First-principles data

[RPBE//rev-vdW-DF2] the reaction Ir(EtCp)(chd)* → Ir(cyclo[CH2CHCHCHCHCH])(EtCp)* + H* on Ir(211) precovered with 7.7 NH per nm², 1.82 nm² cell, chd: 1,3-cyclohexadiene (remark: it binds differently on the clean surface; the clean surface's value is doubtful): change in transition-state energy from the clean surface, with both energies relative to the gas = 4.64 eV